With DFT (r2SCAN), we obtain for Ge_2O≡Ge dangling bond near the Ge(001)/GeO2 interface (0.9 Å into the Ge from interface 1, total charge 0, reaction: Ge• + H2O → Ge-OH + H) (remark: one path at one site in one model; the released atom ends up bonded, not free; an end point may not be fully relaxed; the path dips below its start; not checked against measurements) an initial-state energy relative to the isolated neutral dangling bond and gas-phase H2O of 0.01 eV.

With RPBE, we obtain for a Si_3≡Si• centre near the interface of SiO2 on Si0.75Ge0.25(001) strained to Si (0.8 Å into the Si0.75Ge0.25 from interface 2, total charge 0, reaction: Si• + H2O → Si-OH + H) (remark: one path at one site in one model; the bonds that change differ from those named; the released atom ends up bonded, not free; the reactants have a lower arrangement; not checked against measurements) an initial-state energy relative to the isolated neutral dangling bond and gas-phase H2O of 0.41 eV.

Calculations on a threefold-coordinated Si atom with one dangling bond and three Si neighbours, near the interface between HfSiO4 and Si(001) (0.6 Å into the Si from interface 1, the upper (001) face of Si against HfSiO4, total charge 0, reaction: Si• + H2O → Si-OH + H) with LC-ωPBE (remark: one path at one site in one model; the released atom ends up bonded, not free; an end point may not be fully relaxed; the path dips below its start; the reactants have a lower arrangement; not checked against measurements) yield an initial-state energy relative to the isolated neutral dangling bond and gas-phase H2O of 0.02 eV.

With LC-ωPBE, we obtain for a •Si≡O_3 centre near the polar-face 4H-SiC/SiO2 interface (4.6 Å into the amorphous SiO2 from interface 1, the Si face, (0001), of 4H-SiC against SiO2, total charge 0, reaction: Si• + H2O → Si-OH + H) (remark: one path at one site in one model; not checked against measurements) an initial-state energy relative to the isolated neutral dangling bond and gas-phase H2O of -0.02 eV and a formation energy of the final state from the neutral dangling bond and gas-phase H2O of -0.57 eV.

With hybrid DFT (HSE06), we obtain for a Si dangling bond (backed by three O) near the interface of SiO2 on Si(001) (model 2) (2.6 Å into the amorphous SiO2 from interface 1, total charge 0, reaction: Si• + H2O → Si-OH + H) (remark: one path at one site in one model; not checked against measurements) an initial-state energy relative to the isolated neutral dangling bond and gas-phase H2O of -0.08 eV, a transition-state energy relative to the isolated neutral dangling bond and gas-phase H2O of 0.94 eV and a formation energy of the final state from the neutral dangling bond and gas-phase H2O of -0.43 eV.